First-principles data

## Y2Cu3In in Cm
DFT (PBEsol) results
formation energy: -0.3 eV per atom

## YCuTeS in No. 8
BLYP results
formation energy: -1.2 eV per atom

## ZrHf<sub>2</sub>Ru in No. 99
optPBE-vdW results
formation energy: -0.3 eV per atom

## Au<sub>2</sub>GeSb in No. 160
DFT (r2SCAN) results
formation energy: 0.1 eV per atom

## MgVN2 in R-3m
DFT (PBEsol) results
formation energy: -1.1 eV per atom

## NiPSe in No. 156
hybrid DFT (HSE06) results
remark: doubtful: it includes the strain energy of another functional's geometry
formation energy: -0.1 eV per atom

## RbKNa<sub>4</sub>H<sub>6</sub> in No. 12
DFT (LDA) results
formation energy: -0.4 eV per atom

## Y<sub>3</sub>ZnAlIn in No. 139
DFT (r2SCAN) results
formation energy: -0.5 eV per atom

## CaMgSe<sub>2</sub> in No. 123
MACE-MPA-0 (machine-learned potential) results
formation energy: -1.6 eV per atom

## Zn<sub>3</sub>AgCu<sub>2</sub> in No. 123
hybrid DFT (HSE06) results
remark: doubtful: it relaxed to a cell whose proportions differ from the given one's by over 8%
formation energy: -0.1 eV per atom

## Hf2Nb2CN3 in Cmmm
GAM results
formation energy: -0.6 eV per atom

## Na<sub>3</sub>LiTe<sub>2</sub> in No. 115
BEEF-vdW results
formation energy: -1.0 eV per atom

## Lu<sub>2</sub>N in No. 166
PET-OMat-S (machine-learned potential) results
formation energy: -1.2 eV per atom

## Cu<sub>2</sub>HgSnSe<sub>3</sub>Te in No. 8
hybrid DFT (HSE06) results
formation energy: -0.4 eV per atom

## MgGeSe3 in R-3
MACE-MPA-0 (machine-learned potential) results
formation energy: -0.5 eV per atom

## Ag<sub>2</sub>CdSe<sub>4</sub> in No. 88
rMS-RPBEl results
formation energy: 0.0 eV per atom